Computed values

an isolated pair of neutral Si and Hg atoms, lowest electronic state found, classical scattering by the repulsive part of the potential, Si striking Hg at rest, by laboratory energy by scalar-relativistic r2SCAN (remark: not checked against measurements) → nuclear stopping cross section per target atom at a projectile energy of 114 eV 101 eV Å², nuclear stopping cross section per target atom at a projectile energy of 342 eV 189 eV Å², nuclear stopping cross section per target atom at a projectile energy of 1140 eV 331 eV Å², nuclear stopping cross section per target atom at a projectile energy of 3420 eV 500 eV Å²
indium gallium oxide (amorphous, 1 In per 1 Ga), Ga atom (bonded to 4 O; 3.54 Å from the defect) at an O vacancy (charge +2; the missing O was bonded to 2 In and 1 Ga; nearest metals Ga at 2.5 Å, In at 2.5 Å, In at 2.6 Å, Ga at 2.7 Å and In at 3.4 Å) by HSE06 on r2SCAN geometries (remark: such values missed their lab check; a learned potential made the glass) → ⁷¹Ga NMR quadrupolar coupling parameter C_Q 21.1 MHz
hydroxylated m-ZrO2(-111) surface (4.5 bridging OH/nm²), reaction MoOF4 → MoOF3* + F*, 1.33 nm² cell, gas at 10 Pa by transition-state theory on ωB97M-V//r2SCAN+rVV10 (remark: r2SCAN+rVV10 missed its lab check on sticking probabilities; includes a rearrangement of the surface; the product can fall back, so it assumes a further step that takes 1 s; with estimated vibrations) → log10 of the site-normalised net rate (s⁻¹) at 150 °C, parallel reactions not considered -16.7, log10 of the site-normalised net rate (s⁻¹) at 250 °C, parallel reactions not considered -13.5, log10 of the site-normalised net rate (s⁻¹) at 350 °C, parallel reactions not considered -11.4, log10 of the site-normalised net rate (s⁻¹) at 450 °C, parallel reactions not considered -9.9
lanthanum and cerium co-doped monoclinic Hf0.5Zr0.5O2 (P21/c) on 6.25% and 3.12% of cation sites respectively, with 1.56% of O sites vacant for charge compensation, stress-free, one quasi-random Zr15Hf14La2CeO63 cell by DFT (LDA) → mean static relative permittivity at constant strain 19.8, lowest principal static κ at fixed strain 16.7, ε2^S (static, ε1^S ≤ ε2^S ≤ ε3^S, principal values) 20.7, largest principal low-frequency dielectric constant, clamped (fixed strain) 22.1
molybdenum (Mo) [Im-3m, #229], exchange of a solute Fe atom with a neighboring Mo vacancy, 2.73 Å jump with fractional vector 0.5, 0.5, 0.5 by PBEsol + a wind-force scattering model (remark: the same calculation in r2SCAN missed its lab check; the calculated sign isn't robust; its sign is often wrong in transition metals) → K (= Z*w·ρ, j ∥ jump direction, negative along the electron flow) -20 μΩ·cm
gas-phase dissociative ionization e⁻ + disilazane → SiH3NH⁺ (rearranged) + SiH3 + 2 e⁻ by CCSD(T)//ωB97X-D3(BJ) (remark: not checked against measurements) → thermochemical onset at 0 K 10.48 eV
In-Ga-Zn oxide (amorphous, 2:2:1 metal atomic ratio), O atom (bonded to 1 Ga and 2 Zn; 3.39 Å from the defect) at interstitial H (charge -1; as H on metal; nearest metals Zn at 1.7 Å, Ga at 1.7 Å, Ga at 3.1 Å, Ga at 3.4 Å and Zn at 3.5 Å) by HSE06 on r2SCAN geometries (remark: such values missed their lab check; a learned potential made the glass; usually not the lowest form at this charge) → ¹⁷O quadrupole coupling constant (C_Q) 3.99 MHz
Ni5Ge3 [C2/c, #15], r2SCAN structure, axes c < b < a by HSE06 + Boltzmann transport with a constant mean free path (remark: not checked against measurements) → transverse orbital magnetoresistance Δρ/ρ at Bλ = 100 T nm (averaged over three axes) 4.1 %, transverse orbital magnetoresistance Δρ/ρ at Bλ = 1000 T nm (averaged over three axes) 85 %, orbital Δρ/ρ (B ∥ I, three-axis average, Bℓ = 100 T nm) 2.1 %, orbital Δρ/ρ (B ∥ I, three-axis average, Bℓ = 1000 T nm) 35 %
gallium zinc oxide (amorphous, 1 Ga per 1 Zn), Ga atom (bonded to 5 O; 2.60 Å from the defect) at interstitial H (charge +1; as a hydroxyl; nearest metals Zn at 2.4 Å, Zn at 2.4 Å, Zn at 2.5 Å, Ga at 2.6 Å and Ga at 2.7 Å) by DFT-r2SCAN (remark: such values missed their lab check; a learned potential made the glass; includes a lasting rearrangement of the glass) → ⁷¹Ga NMR quadrupolar coupling parameter C_Q -16.5 MHz, asymmetry parameter η of the electric field gradient tensor 0.22
Ni(NH2)⁺(g) → Ni(g) + NH2⁺(g) by ωB97M-V//ωB97X-D3(BJ) (remark: not checked against measurements; the double hybrid and the other functionals disagree) → dissociation energy at 0 K 6.37 eV
gas-phase dissociative electron attachment e⁻ + InMe(NEtMe) → In(NEtMe) + CH3⁻ by B2GP-PLYP-D3(BJ)//ωB97X-D3(BJ) (remark: not checked against measurements) → thermochemical onset at 0 K 0.72 eV
(Zn, Si)-codoped w-GaN with Zn on 16.7% and Si on 16.7% of cation sites, (0001) film at 0% biaxial strain, one quasi-random Ga32Zn8Si8N48 cell by DFT-r2SCAN (remark: the same calculation in r2SCAN+rVV10 missed its lab check) → in-plane optical dielectric constant (perpendicular to c) 5.29, high-frequency dielectric constant parallel to the c axis 5.46
bare W(110) surface, Ru atom (in C8H10O2Ru; bonded to 6 C, and to 2 W of the surface) of reacted tricarbonyl(2,3-dimethylbutadiene)ruthenium (split into C8H10O2Ru (on W) and CO (on W)), coverage 0.88 per nm² by r2SCAN+rVV10 (remark: other products may be lower) → minimum Ru–C bond length 2.03 Å, longest Ru–C bond 2.25 Å, shortest Ru–W bond length to the surface 2.53 Å, maximum bond length r_max(Ru–W_surf) 2.75 Å, height above the topmost non-hydrogen atom of the adsorbate-free surface 2.1 Å
gas-phase reaction Zn(acac)2(NH2Me) → Zn(acac)2 + MeNH2, acac: acetylacetonato by CCSD(T)//PBE0-D3(BJ) (remark: not checked against measurements) → bond-breaking enthalpy at 298 K 52.7 kJ/mol
pristine Ru(0001), (2,4-dimethylpentadienyl)(ethylcyclopentadienyl)ruthenium adsorbed on a full inhibitor layer of acetylacetone (enol) (bound by Hacac → C5H7O2* + ½ H2; 2.5 per nm²), less one molecule per cell,, 1.57 nm² cell, gas at 10 Pa by transition-state theory on optB88-vdW//r2SCAN+rVV10 (remark: not checked against measurements; with estimated vibrations) → log10 of the equilibrium site occupancy (fraction of sites) by the intact molecule at 250 °C, neglecting reactions -4.6
NiSi2, (113) surface, fluorite structure, unreconstructed, terrace ending in a whole Si-Ni-Si layer, vicinal to (111), second lowest-energy edge termination in PBEsol at midway chemical potentials, whose least coordinated atom is Si with 5 neighbours, with 1 more Si atom per period than the crystal and its terraces would have by LDA on rescaled PBEsol geometries (remark: not checked against measurements) → E_vac − EF 4.88 eV